First-principles data

Q: What does HISS give for a Ga dangling bond (backed by three N) with added OH near the interface of SiO2 on the polar faces of GaN (0.7 Å into the GaN from interface 1, the Ga face, (0001), of GaN against SiO2) (remark: one site in one model; shallow levels aren't counted; a lower structure may be missing; the passivant also bonds to other atoms; its depth differs with its charge)?
A: The stable charge state for EF from EV to EC in GaN is 0.00 e.